- LiCu₃ [Pm-3m], shear strain of +2.4% between the [110] and [001] directions: r2SCAN mean distance to the nearest neighbour 2.514 Å, shortest distance from Cu to its first shell of neighbours 2.514 Å, longest distance from Cu to its first shell of neighbours 2.557 Å
- Zr₂CuZn [P4/mmm], at the lattice parameters of Zr₂AuZn: PBEsol density of states within about 0.2 eV of the Fermi level 1.140 states/eV per atom, mean Fermi velocity 3.197 10⁵ m/s
- ordered Sn₀.₃₇₅Si₀.₆₂₅ [R3m]: MACE-MPA-0 (machine-learned potential) lowest optical phonon at the zone centre (negative if imaginary) 49.18 cm⁻¹
- AuGeAs2 [C2/m], +3% biaxial strain in the (100) plane: HSE06 volume 21.3 Å³ per atom
- Hg3Zn2Te5 [Imm2]: r2SCAN (remark: without LO-TO splitting) highest zone-center phonon 174 cm⁻¹
- PdCu7 [Fm-3m]: MS-PBEl volume 11.9 Å³ per atom
- ordered Nb₀.₅Ta₁.₅Ru [Amm2]: SevenNet-l3i5 (machine-learned potential) bulk modulus 215 GPa
- ordered In₀.₅Al₀.₅As₀.₇₅Sb₀.₂₅ [Pmm2]: PET-OMat-S (machine-learned potential) formation energy -0.27 eV per atom